Calculated properties

Q: What does r2SCAN+SOC + a Boltzmann size-effect model give for CoMo₂B₂ in Immm, #71 (orientation-averaged, single crystal, diffuse surface scattering (p = 0)) (remark: not checked against measurements; its bulk resistivity comes from a calculation that missed its lab check)?
A: The electrical resistivity at T = 295 K for a square cross-section interconnect line with 5 nm width is 43.3 micro-ohm cm, the electrical resistivity at T = 295 K for a square cross-section interconnect line with 10 nm width is 32.0 micro-ohm cm, the electrical resistivity at T = 295 K for a square cross-section interconnect line with 20 nm width is 26.5 micro-ohm cm and the electrical resistivity at T = 295 K for a square cross-section interconnect line with 50 nm width is 23.5 micro-ohm cm.

Q: What does optB88-vdW//r2SCAN+rVV10 give for the reaction Mo(C6H6)2 → C12H11Mo* + H* (by C-H scission) at a full inhibitor layer of aniline (bound by aniline → C6H6N* + ½ H2; 2.0 per nm²), less one molecule per cell, on bare W(110) (1.48 nm² cell) (remark: not checked against measurements; a structure isn't fully relaxed; an unconfirmed saddle)?
A: The energy of the transition state with respect to the separated reactants is -3.04 eV and the inhibitor-induced shift in transition-state energy (inhibited minus uninhibited surface, each at its best site) is -0.18 eV.

Task: estimate the RPBE//rev-vdW-DF2 result for surface decomposition of SiBrCl₃* to SiCl₃* + Br* on the Si termination of Mo₃Si(110) (remark: not checked against measurements; an adsorbed state has a lower form, perhaps behind a barrier).
Answer: ΔE of reaction with adsorbates at infinite separation -1.04 eV

Task: estimate the LAK ΔSCF on r2SCAN geometries result for an O atom (neighbours In at 2.11 Å (which has 6 O), In at 2.16 Å (5 O), In at 2.17 Å (6 O), In at 2.37 Å (6 O)) in amorphous InGaZnO4 of low density (5.24 g/cm³) (defect-free, quenched sample 8) (remark: not checked against measurements; a learned potential made the glass).
Answer: oxygen 1s core-level binding energy minus its mean value in the film without defects -0.21 eV

Task: estimate the DFT (PBEsol) result for polar orthorhombic (Pca21) ZrO2 with Si on 6.25% of the cation sites (stress-free, one quasi-random Zr30Si2O64 cell, lowest unconstrained path found for polarization reversal in 32 formula units) (remark: not checked against measurements; the path passes a structure below both polar states).
Answer: polarisation switching barrier 5.7 meV per formula unit

Q: What does r2SCAN ΔSCF give for an In atom (neighbours O at 2.04, 2.05, 2.13, 2.26 and 2.26 Å; nearest metal Zn at 2.77 Å) in a-InGaZnO (In:Ga:Zn = 3:1:2) (undefected host, quenched structure no. 4) (remark: not checked against measurements; a learned potential made the glass)?
A: The indium 3d core-level binding energy minus its mean value in the film without defects is -0.25 eV.

Task: estimate the r2SCAN meta-GGA result for an In atom (bonded to 5 O; 3.75 Å from the defect) at an O vacancy (charge 0; the missing O was bonded to 2 In and 2 Ga; nearest metals Ga at 1.5 Å, Ga at 1.9 Å, In at 2.4 Å, In at 2.5 Å and Zn at 3.5 Å) in a-InGaZnO (In:Ga:Zn = 4:2:3) (remark: not checked against measurements; a learned potential made the glass; it may ionize in a larger cell; with the core hole its sign may differ).
Answer: initial-state In 1s binding energy relative to the average for indium in the defect-free film -0.23 eV and In 1s binding energy shift without final-state effects, relative to the same atom in the absence of the defect -0.12 eV

Task: estimate the r2SCAN+rVV10 result for the band of the bend of GeH bonded to Ge and two Si (mixed with the bend of GeH bonded to three Si; 2 modes per cell) at the reacting site before the step Si-H* + MoO2Cl2 → Si-MoO2Cl* + HCl on Si0.5Ge0.5(100)-(2×1), with one H on each dimer atom (1.2 nm² cell) (remark: not checked against measurements; this method's intensities are noisy on Si and Ge, and weak ones by twofold or more; one random arrangement of the alloy).
Answer: out-of-plane IR intensity per cell 0.0 km/mol

Task: estimate the RPBE ΔSCF on r2SCAN+rVV10 geometries result for an N atom (bonded to 2 C and Hf; one of 2 alike) of intact adsorbed Hf(NMe2)4 on uncovered (111) face of iridium (θ = 0.98 nm⁻²) (remark: its lab check passed, but had no case like this).
Answer: Fermi-referenced N 1s XPS binding energy calibrated to a single measured peak 397.44 eV

Task: estimate the RPBE at r2SCAN's lattice result for the C_O-Hᵢ complex in alpha-aluminium oxide (charge +1, C1 symmetry, local vibrational mode: the highest of 3, mainly a stretch of C-H).
Answer: vibrational frequency in the harmonic approximation 3110 cm^-1

Q: What does HSE06 on r2SCAN+rVV10 geometries give for Y substituting for Zr paired with an O vacancy at the 180° domain wall on (010) in polar orthorhombic (Pca2₁) ZrO₂ (for a complex in the +1 charge state at (0, 0, 0) and (-0.25, -0.25, -0.25) of the nonpolar parent cell, one per 54 Å² of wall, 3-fold oxygen site, tetragonal distortion unreversed, polar layers in registry) (remark: not checked against measurements; the defect's form is only metastable; the wall slides freely from some places; uncorrected for its images' field, which can attract the wall)?
A: The Eb to the domain wall (positive if attractive) is 1.087 eV.

Q: What does ωB97M-V//r2SCAN+rVV10 give for tetrakis(dimethylamido)titanium adsorbed on a full inhibitor layer of acetic acid (bound by AcOH + OH* → C2H3O2* + H2O; 3.4 per nm²), less one molecule per cell, on a-SiO₂ slab with 4.1 surface OH per nm² (1.45 nm² surface unit cell) (remark: not checked against measurements; one patch of a glass that a learned potential made; the slab has a lower form)?
A: The molecular ΔE_ads (negative for binding) is -0.88 eV.

Q: What does r2SCAN+rVV10 give for one HCl molecule in Si₄O₅N₂ in non-crystalline form (energetically preferred site in one glass model, centered 3.14 Å from the nearest atom of the unperturbed network, closest approach H–O at 1.89 Å, guest at rest) (remark: a learned potential made the glass; for the intact gas, which may also react with the glass)?
A: The harmonic vibrational frequency of the guest's highest mode with the glass atoms frozen is 2690 cm^-1, the 2nd highest guest harmonic frequency in the frozen-host approximation is 470 cm^-1, the 3rd highest guest harmonic frequency in the frozen-host approximation is 380 cm^-1, the ω_harm of the guest (4th highest mode, fixed host) is 110 cm^-1, the ω_harm of the guest (5th highest mode, fixed host) is 90 cm^-1 and the ω_harm of the guest (6th highest mode, fixed host) is 70 cm^-1.

Task: estimate the rev-vdW-DF2 result for MoO₂I(ads) → MoO₂(ads) + I(ads) on Si-terminated tetragonal MoSi₂(112) (remark: this method puts whole depositions too far uphill; the surface itself rearranges).
Answer: ΔE of reaction with adsorbates at infinite separation -0.09 eV

Q: What does transition-state theory on rev-vdW-DF2//r2SCAN+rVV10 give for the reaction aniline → NHPh* + H* (dissociative adsorption) on bare Ru(0001) facet (surface cell area 1.01 nm²) (remark: r2SCAN+rVV10 missed its lab check on barriers)?
A: The log₁₀ of the first-order rate constant for reaction from the adsorbed state, in s⁻¹, at 100 °C is 3.5, the log₁₀ of the first-order rate constant for reaction from the adsorbed state, in s⁻¹, at 200 °C is 5.5, the log₁₀ of the first-order rate constant for reaction from the adsorbed state, in s⁻¹, at 300 °C is 6.9 and the log₁₀ of the first-order rate constant for reaction from the adsorbed state, in s⁻¹, at 400 °C is 7.8.

Q: What does ωB97X-D3(BJ) give for gaseous LaFCl2⁺ (doublet, cation of: dichlorofluorolanthanum)?
A: The lanthanum–fluorine distance is 2.058 angstrom, the central atom–ligand distance d(La–Cl) is 2.670 angstrom, the Cl–La–Cl valence angle is 59 ° and the Cl–La–F angle is 112 °.

Task: estimate the RPBE//rev-vdW-DF2 result for the bond scission of adsorbed NH₂NH that gives NHNH* and H* on rhodium (111) (remark: not checked against measurements).
Answer: ΔE of reaction with adsorbates at infinite separation 0.29 eV

Q: What does transition-state theory on rev-vdW-DF2 give for a single Ta atom adsorbed on TiN(111) with a complete O overlayer at the bulk-continuation N sites (remark: the same calculation in r2SCAN+rVV10 missed its lab check on barriers; an idealized termination; the prefactor is assumed, and may be tenfold off)?
A: The per-path rate constant for hopping in the lowest-barrier direction at 25 °C is 2.1e-08 s⁻¹, the per-path rate constant for hopping in the lowest-barrier direction at 100 °C is 0.00034 s⁻¹, the per-path rate constant for hopping in the lowest-barrier direction at 250 °C is 24 s⁻¹ and the per-path rate constant for hopping in the lowest-barrier direction at 400 °C is 12000 s⁻¹.

Task: estimate the r2SCAN-D4//ωB97X-D3(BJ) result for the gas-phase dissociation ZrCp(OH)2 → Zr(OH)2 + Cp (remark: not checked against measurements; a ground state's spin is unsure).
Answer: bond dissociation energy at 0 K 4.42 eV

Task: estimate the ωB97M-V//ωB97X-D3(BJ) result for the product complex (PC) for the ligand exchange HfCl₄(g) + AlI₃(g) → HfCl₃I(g) + AlClI₂(g) (total electron spin 0) (remark: not checked against measurements).
Answer: enthalpy relative to the separated reactants at 298 K -83.7 kJ mol⁻¹

Q: What does HSE06 hybrid DFT give for a regular Si-O bond near the interface of SiO2 on the polar faces of GaN (1.3 Å into the amorphous SiO2 from interface 1, the Ga face, (0001), of GaN against SiO2, total charge 0, reaction: Si-O + H2O → Si-OH + H-O) (remark: one path at one site in one model; an end point may not be fully relaxed; more than one step, with one saddle converged; not checked against measurements)?
A: The apparent activation energy relative to the separated neutral site and gas-phase H₂O is 0.91 eV.

Q: What does r2SCAN meta-GGA give for interstitially incorporated Ca in H-containing amorphous SiBCN (8% H) (net charge 0, mean of the cells) (remark: the glass is a bond-switching model; the guest binds to a flaw of the glass in some cells)?
A: The Bader atomic charge of Ca at the migration starting point is 1.57 e, the net magnetic moment (spin) before the hop is 0 μ_B, the d_min(Ca–X), X = any atom, migration initial state is 2.30 angstrom and the lattice strain energy of the amorphous network before the migration jump is 2.80 eV.

Task: estimate the DD-RSH-CAM result for Nᵢ in zinc-blende aluminium antimonide (remark: a lower state may be missing; spin-orbit coupling matters here, and is left out; this method missed its lab check).
Answer: (0/−) defect level above the top of the valence band 0.78 eV, (0/−) defect level below the bottom of the conduction band 1.01 eV, (−/3−) defect level above the top of the valence band 1.07 eV and (−/3−) defect level below the bottom of the conduction band 0.72 eV

Task: estimate the HSE06 ΔSCF on r2SCAN+rVV10 geometries result for an N atom (bonded to 2 C, and to Zr of the surface) of intact adsorbed pyridine on clean monoclinic ZrO₂(-111) slab (θ = 0.75 nm⁻²) (remark: not checked against measurements).
Answer: core-level N 1s binding-energy shift (relative to N bonded to 2 C in gaseous pyridine) 0.63 eV

Task: estimate the r2SCAN molecular dynamics result for one impact of a neutral 12 eV H atom on adsorbate-free buckled-dimer Si(100)-p(2×2) surface (incident along the normal, aimed at a point 0.1 Å from the middle of the widest gap between the top atoms, on a line that passes 2.00 Å from Si 1.4 Å below the top and 0.10 Å from Si 2.7 Å below the top, slab at 0 K, depths below the host's highest atom, negative above it) (remark: one trajectory, not a mean).
Answer: kinetic energy of the impinging particle at a simulation time of 0.2 fs 12.17 eV, kinetic energy of the impinging particle at a simulation time of 1.5 fs 12.23 eV, kinetic energy of the impinging particle at a simulation time of 2.8 fs 12.36 eV, kinetic energy of the impinging particle at a simulation time of 4.1 fs 12.56 eV, kinetic energy of the impinging particle at a simulation time of 5.4 fs 8.11 eV and kinetic energy of the impinging particle at a simulation time of 6.4 fs 0.28 eV

Q: What does HSE06 hybrid DFT give for V_O with 2 added F near the a-SiO₂/a-InGaZnO₄ interface (d_int = 5.6 Å (in a-SiO₂, from interface #1)) (remark: one site in one model; the defect moves or rebonds away from this site; this method missed its lab check)?
A: The (+2/+1) charge transition level above the a-InGaZnO₄ VBM is 0.20 eV.

Task: estimate the RPBE + transition-state theory with r2SCAN vibrations result for the Si vacancy on Ni-terminated δ-Ni2Si(100) (without reconstruction, thermodynamically most stable termination) (remark: the same calculation in r2SCAN missed its lab check on pure metals' adatoms; its lowest form is Ni vacancy plus Ni on Si's site; a lower path may exist).
Answer: log10 of the defect diffusion coefficient along [010] in cm²/s at 300 °C -13.8, log10 of the surface diffusion coefficient for mass transport times layer thickness, δD_s in cm³/s, at 100 °C along [010] for the stoichiometric crystal -46.3, log10 of the surface diffusion coefficient for mass transport times layer thickness, δD_s in cm³/s, at 300 °C along [010] for the stoichiometric crystal -33.7 and log10 of the surface diffusion coefficient for mass transport times layer thickness, δD_s in cm³/s, at 400 °C along [010] for the stoichiometric crystal -30.3

Task: estimate the rev-vdW-DF2 result for solid Zr(hmds)(C5H5)Cl2 (molecular crystal, P-1 symmetry, primitive-cell Z = 2, hypothetical structure with the Ti analogue as template).
Answer: mass per unit volume 1.520 g/cm³

Task: estimate the transition-state theory with Eckart tunneling on ωB97M-V//ωB97X-D3(BJ) result for the gas-phase reaction Ru(tmm)(CO)2 + SiH3NHSiH3 → RuH(N(SiH3)2)(tmm)(CO)2 (second reactant: a molecular model of an imide bridge; surface modeled: silicon nitride; tmm: trimethylenemethane) (remark: not checked against measurements; in ωB97M-V at 300 °C it's limited by the product's own Gibbs energy, so only an upper bound; the pair has a much lower bound form, so the molecule may stay on the site instead; a species has a lower, rearranged form; needs a change of spin, so may be far slower; a species is a high-lying triplet, not what would really form).
Answer: log₁₀ k∞ at 100 °C (singlet PES, k∞ in cm³ molec⁻¹ s⁻¹) -36.8, log₁₀ k∞ at 200 °C (singlet PES, k∞ in cm³ molec⁻¹ s⁻¹) -31.9, log₁₀ k∞ at 300 °C (singlet PES, k∞ in cm³ molec⁻¹ s⁻¹) -28.6 and log₁₀ k∞ at 400 °C (singlet PES, k∞ in cm³ molec⁻¹ s⁻¹) -26.3

Q: What does PBE0-D3(BJ) give for the gas-phase reaction Hf(NMe2)3(NEt2) → Hf(NMe2)3 + NEt2?
A: The R(Hf-N_LG) in the reactant, LG = leaving group is 2.038 angstrom, the Σ(Wiberg-Mayer bond orders) to the leaving ligand is 0.95, the relaxed force constant (1/compliance constant) of the scissile bond is 292 N/m, the sum of Bader atomic charges over the leaving ligand in the reactant is -0.61 e and the electronic dissociation energy with fragments kept at their geometries in the reactant is 415 kJ mol⁻¹.

Q: What does ωB97X-D3(BJ) give for gaseous Ir(PF3)3 (name: tris(trifluorophosphine)iridium)?
A: The E_ZPE is 0.880 eV.

Q: What does scalar-relativistic PBE0 give for an isolated pair of neutral Zn and Y atoms (lowest electronic state found, relative to the separate atoms) (remark: not checked against measurements)?
A: The energy relative to the separated atoms at R = 0.25 Å is 11816.7 eV, the energy relative to the separated atoms at R = 0.3 Å is 7589.9 eV, the energy relative to the separated atoms at R = 0.35 Å is 5085.8 eV, the energy relative to the separated atoms at R = 0.4 Å is 3551.4 eV, the energy relative to the separated atoms at R = 0.45 Å is 2529.1 eV and the energy relative to the separated atoms at R = 0.5 Å is 1849.9 eV.